crystal & symmetry & system & method & polaron stabilization energy [eV] & energy level above the valence band maximum [eV] & structural distortion energy ΔE$_{dist}$ [eV] & activation energy for hopping [eV] \\
\hline
Sr2CuO2Br & R-3m & self-trapped hole & r2SCAN meta-GGA & 0.50 & 1.11 & 0.61 & 0.14 \\